| Compound | Symmetry | Method | Sr 4d PDOS at E_F (states/eV/Sr atom) | Ni 3d PDOS at E_F (states/eV/Ni atom) | Rh 4d PDOS at E_F (states/eV/Rh atom) | Sb 5s PDOS at E_F (states/eV/Sb atom) | Sb 5p PDOS at E_F (states/eV/Sb atom) |
|---|---|---|---|---|---|---|---|
| SrNiRhSb2 | No. 129 | r2SCAN | 0.39 | 0.69 | 0.54 | 0.055 | 0.39 |